First-principles data

ωB97M-V/C-PCM//B3LYP-D4 predicts that the aqueous oxidation of the Si-Si bond of SiH3-SiH3 (a cluster model of silicon) by H2O2 with HF (3 further explicit waters, etchant at 1 mol/L, its parts already together, one-step oxidation) (remark: this method missed its lab check) has a G_rel of the reactant complex (RC) at 25 °C, with the infinitely separated reactants set to zero of 32.2 kJ mol⁻¹, a Gibbs energy of the transition state relative to the separated reactants (2 Si-O bonds form, Si-Si breaks, O-O breaks and 4 H transfers, 25 °C) of 142.8 kJ/mol and a Gibbs energy ΔG of the post-reactive complex relative to the reactants at infinite separation (25 °C) of -480.8 kJ mol⁻¹. ωB97M-V/C-PCM//B3LYP-D4 predicts that the aqueous cleavage of the Si-O bond of Si(OH)-O at a corner of the cube Si8O12, whose other corners bear H (a cluster model of SiO2) by HF2⁻ (microsolvated by 3 extra waters, 1 mol/L etchant, associative route) (remark: this method missed its lab check) has a G_rel of the reactant complex (RC) at 25 °C, with the infinitely separated reactants set to zero of 20.0 kJ mol⁻¹, a ΔG of the adduct intermediate with respect to the separate reactants at 25 °C of 14.1 kJ mol⁻¹, a free energy of the second transition state (Si–O bond breaking and hydrogen transfer) with respect to the isolated reactants at 25 °C of 54.7 kJ mol⁻¹ and a Gibbs energy ΔG of the post-reactive complex relative to the reactants at infinite separation (25 °C) of 16.9 kJ mol⁻¹. PBE0-D3(BJ)/SMD//B3LYP-D4 predicts that the aqueous oxidation of the Si-H bond of Si(NH2)3-H (a cluster model of hydrogen-rich nitride or polysilazane) by H2O2 (3 further explicit waters, etchant at 1 mol/L, multistep oxidation) (remark: this method missed its lab check) has a G_rel of the reactant complex (RC) at 25 °C, with the infinitely separated reactants set to zero of 4.0 kJ mol⁻¹, a relative free energy ΔG of the adduct IM1 at 25 °C (separated reactants taken as zero) of -15.6 kJ mol⁻¹, a Gibbs free energy change from the isolated reactants to the second transition state (hydrogen transfer) at 25 °C of -6.4 kJ mol⁻¹, a Gibbs free energy change from the separated reactants to the second intermediate, an adduct, at 25 °C of -6.0 kJ mol⁻¹, a Gibbs free energy of TS3 (Si-O bond formation) relative to the separated reactants at 25 °C of 48.5 kJ mol⁻¹ and a G(INT3, adduct) − G(separated reactants) at 25 °C of 42.7 kJ mol⁻¹. LC-ωPBE-D3(BJ)/SMD//B3LYP-D4 predicts that the oxidation of the In–P bond in the InP cluster model InCl2(H2O)-PH2 by H2O2 in aqueous solution (extra explicit H2O: 3, etchant: 1 mol/L, reaction type: multistep oxidation) (remark: this method missed its lab check; includes the metal's uptake of water; the metal may hold too few waters) has a G_rel of the reactant complex (RC) at 25 °C, with the infinitely separated reactants set to zero of 13.2 kJ mol⁻¹, a Gibbs energy at 25 °C of the hydrogen-transfer transition state TS1 with respect to the infinitely separated reactants of 75.1 kJ mol⁻¹, a Gibbs energy of the first intermediate relative to the separated reactants (with the bond whole and no new group other than water on the metal, 25 °C) of 25.8 kJ/mol, a G(TS2) − G(separated reactants) for the In–O bond-forming and H-transfer step at 25 °C of 72.9 kJ mol⁻¹, a relative Gibbs energy ΔG of INT2 (bond uncleaved, incoming non-water group bound to the metal, 25 °C, separated reactants as zero) of 21.9 kJ mol⁻¹ and a Gibbs energy of the third transition state relative to the separated reactants (P-O forms, In-P breaks and O-O breaks, 25 °C) of 126.0 kJ/mol. ωB97M-V/SMD//B3LYP-D4 gives Ge–H cleavage of Ge(GeH3)2F-H by OH⁻ (germanium cluster model, aqueous) (microsolvated by 3 extra waters, 1 mol/L etchant, associative route) (remark: this method missed its lab check) a G_rel of the reactant complex (RC) at 25 °C, with the infinitely separated reactants set to zero of 32.9 kJ mol⁻¹, a ΔG_TS1 vs. isolated reactants (Ge–O bond making plus 2 H transfers, T = 25 °C) of 37.1 kJ mol⁻¹, a relative free energy ΔG of the adduct IM1 at 25 °C (separated reactants taken as zero) of -4.7 kJ mol⁻¹, a second-intermediate free energy referenced to the free reactants (bond broken, entering group bonded to the centre, 25 °C) of 87.1 kJ mol⁻¹, a TS3 free energy referenced to the free reactants (H transfer, 25 °C) of 89.6 kJ mol⁻¹ and a Gibbs energy ΔG of the post-reactive complex relative to the reactants at infinite separation (25 °C) of -27.9 kJ mol⁻¹. r²SCAN-D4/SMD//B3LYP-D4 gives the aqueous oxidation of the Si-Si bond of Si(SiH3)(CH3)(OH)-SiH3 (a cluster model of silicon with carbon) by peracetic acid (extra explicit H2O: 3, etchant: 1 mol/L, reaction type: multistep oxidation) (remark: this method missed its lab check) a G_rel of the reactant complex (RC) at 25 °C, with the infinitely separated reactants set to zero of 19.7 kJ mol⁻¹, a relative Gibbs energy of TS1 (Si-O formation, 25 °C, separated reactants taken as zero) of 92.5 kJ mol⁻¹, a ΔG of the adduct intermediate with respect to the separate reactants at 25 °C of 52.1 kJ mol⁻¹, a relative Gibbs energy of TS2 at 25 °C (forming Si-O, breaking Si-Si and O-O, transferring H, separated reactants = 0) of 51.1 kJ mol⁻¹ and a Gibbs energy ΔG of the post-reactive complex relative to the reactants at infinite separation (25 °C) of -508.3 kJ mol⁻¹. r²SCAN-D4/SMD//B3LYP-D4 predicts that the aqueous oxidation of the Si-Sb bond of SiH2(OH)-SbH2 (a cluster model of antimony-doped silicon) by H2O2 (extra explicit H2O: 3, etchant: 1 mol/L, reaction type: multistep oxidation) (remark: this method missed its lab check) has a G_rel of the reactant complex (RC) at 25 °C, with the infinitely separated reactants set to zero of 19.0 kJ mol⁻¹, a relative free energy ΔG of the adduct IM1 at 25 °C (separated reactants taken as zero) of 57.4 kJ mol⁻¹, a ΔG‡(TS2) with respect to the separated reactants for Si–Sb bond scission at 25 °C of 72.5 kJ mol⁻¹, a second-intermediate free energy referenced to the free reactants (bond broken, entering group bonded to the centre, 25 °C) of 52.7 kJ mol⁻¹, a Gibbs energy of the third transition state relative to the separated reactants (Sb-O forms, O-O breaks and H transfer, 25 °C) of 47.4 kJ/mol and a Gibbs energy ΔG of the post-reactive complex relative to the reactants at infinite separation (25 °C) of -403.6 kJ mol⁻¹. ωB97M-V/C-PCM//B3LYP-D4 predicts that the aqueous cleavage of the Si-O bond of Si(CH3)3-OSi(OH)3 (a cluster model of a silylated oxide or low-k film) by NH3 (3 more waters included explicitly, 1 mol dm⁻³ etchant, proceeds directly with no adduct) (remark: this method missed its lab check) has a G_rel of the reactant complex (RC) at 25 °C, with the infinitely separated reactants set to zero of 35.5 kJ mol⁻¹, a ΔGTS vs. isolated reactants (Si–N formation + Si–O scission, T = 25 °C) of 124.1 kJ mol⁻¹ and a Gibbs energy ΔG of the post-reactive complex relative to the reactants at infinite separation (25 °C) of 90.7 kJ mol⁻¹.